Simulation summary

With LAK on r2SCAN geometries, we obtain for an In atom (neighbours O at 2.09, 2.09, 2.12, 2.18, 2.32 and 2.35 Å; nearest metal Ga at 3.03 Å; 2.92 Å from the defect) at interstitial H (charge +1; as a hydroxyl; nearest metals In at 2.8 Å, In at 2.9 Å, In at 2.9 Å, In at 3.0 Å and In at 3.0 Å) in amorphous In-Ga-Zn-O (In:Ga:Zn = 10:1:1) (remark: such values missed their lab check, which had only other elements; a learned potential made the glass; includes a lasting rearrangement of the glass) a quadrupole coupling C_Q of ¹¹⁵In of -135 MHz and a field-gradient asymmetry η of 0.77.

With r2SCAN, we obtain for an In atom (bonded to 5 O at 2.08 to 2.22 Å) in a-InGaO (In:Ga = 1:2) (sample 4, generated by quenching, no defect introduced) (remark: such values missed their lab check, which had only other elements; a learned potential made the glass) a quadrupole coupling C_Q of ¹¹⁵In of 301 MHz and a field-gradient asymmetry η of 0.58.

With HSE06 on r2SCAN geometries, we obtain for an In atom (bonded to 5 O; 2.48 Å from the defect) at interstitial H (charge -1; as a hydroxyl; nearest metals In at 2.5 Å, Zn at 2.7 Å, Zn at 2.7 Å, In at 3.6 Å and Ga at 3.6 Å) in amorphous InGaZnO4 of low density (4.75 g/cm³) (remark: such values missed their lab check, which had only other elements; a learned potential made the glass; metals trap two of the electrons, and in HSE06 such forms are almost never as stable as charge +1) a quadrupole coupling C_Q of ¹¹⁵In of 173 MHz.

With HSE06 on r2SCAN geometries, we obtain for an In atom (bonded to 6 O at 2.11 to 2.28 Å) in a-InGaO (In:Ga = 1:1) (sample 7, generated by quenching, no defect introduced) (remark: such values missed their lab check, which had only other elements; a learned potential made the glass) a quadrupole coupling C_Q of ¹¹⁵In of 118 MHz.

With r2SCAN, we obtain for an In atom (bonded to 6 O; 2.80 Å from the defect) at interstitial H (charge +1; as a hydroxyl; nearest metals Zn at 2.4 Å, Zn at 2.4 Å, Zn at 2.5 Å, Zn at 2.6 Å and In at 2.8 Å) in a-InZnO (In:Zn = 1:2) (remark: such values missed their lab check, which had only other elements; a learned potential made the glass) a quadrupole coupling C_Q of ¹¹⁵In of 124 MHz and a field-gradient asymmetry η of 0.14.

Calculations on an In atom (bonded to 5 O; 3.41 Å from the defect) at an O vacancy (charge 0; the missing O was bonded to 2 In and 1 Ga; nearest metals In at 1.9 Å, In at 2.1 Å, Ga at 2.1 Å, In at 3.4 Å and In at 3.5 Å) in a-InGaO (In:Ga = 3:1) with LAK on r2SCAN geometries (remark: such values missed their lab check, which had only other elements; a learned potential made the glass; it may ionize in a larger cell) yield a quadrupole coupling C_Q of ¹¹⁵In of 143 MHz.

Calculations on an In atom (bonded to 6 O at 2.14 to 2.43 Å) in a-InGaO (In:Ga = 2:1) (sample 3, generated by quenching, no defect introduced) with r2SCAN (remark: such values missed their lab check, which had only other elements; a learned potential made the glass) yield a quadrupole coupling C_Q of ¹¹⁵In of 164 MHz and a field-gradient asymmetry η of 0.63.

With LAK on r2SCAN geometries, we obtain for an In atom (bonded to 5 O; 3.60 Å from the defect) at interstitial H (charge -1; as a hydroxyl; nearest metals Zn at 2.3 Å, Zn at 2.6 Å, In at 2.7 Å, In at 2.7 Å and In at 3.0 Å) in a-InZnO (In:Zn = 5:1) (remark: such values missed their lab check, which had only other elements; a learned potential made the glass; it may ionize in a larger cell; metals trap two of the electrons, and in HSE06 such forms are almost never as stable as charge +1; includes a lasting rearrangement of the glass) a quadrupole coupling C_Q of ¹¹⁵In of 146 MHz.

With HSE06 on r2SCAN geometries, we obtain for an In atom (bonded to 6 O; 3.96 Å from the defect) at interstitial H (charge +1; as a hydroxyl; nearest metals Zn at 2.5 Å, In at 2.6 Å, Zn at 2.7 Å, Ga at 2.9 Å and Zn at 2.9 Å) in amorphous In-Ga-Zn-O (In:Ga:Zn = 2:1:1) (remark: such values missed their lab check, which had only other elements; a learned potential made the glass; includes a lasting rearrangement of the glass) a quadrupole coupling C_Q of ¹¹⁵In of 39 MHz.

Calculations on an In atom (bonded to 5 O; 3.20 Å from the defect) at interstitial H (charge -1; as a hydroxyl; nearest metals Zn at 2.3 Å, Zn at 2.4 Å, Zn at 2.5 Å, In at 2.5 Å and Zn at 2.8 Å) in amorphous In-Ga-Zn oxide (In:Ga:Zn = 5:1:6) with r2SCAN (remark: such values missed their lab check, which had only other elements; a learned potential made the glass; it may ionize in a larger cell; metals trap two of the electrons, and in HSE06 such forms are almost never as stable as charge +1) yield a quadrupole coupling C_Q of ¹¹⁵In of 206 MHz and a field-gradient asymmetry η of 0.53.

With HSE06 on r2SCAN geometries, we obtain for an In atom (bonded to 6 O at 2.04 to 2.35 Å) (the higher in coupling of 2 such) in amorphous In-Ga-Zn oxide (In:Ga:Zn = 3:2:1) (defect-free, quenched sample 5) (remark: such values missed their lab check, which had only other elements; a learned potential made the glass) a quadrupole coupling C_Q of ¹¹⁵In of 296 MHz.

Calculations on an In atom (bonded to 5 O; 3.62 Å from the defect) at interstitial H (charge -1; as a hydroxyl; nearest metals Zn at 2.3 Å, Zn at 2.5 Å, In at 2.8 Å, Zn at 3.3 Å and In at 3.3 Å) in a-InZnO (In:Zn = 1:1) with r2SCAN (remark: such values missed their lab check, which had only other elements; a learned potential made the glass; it may ionize in a larger cell; metals trap two of the electrons, and in HSE06 such forms are almost never as stable as charge +1) yield a quadrupole coupling C_Q of ¹¹⁵In of -367 MHz and a field-gradient asymmetry η of 0.57.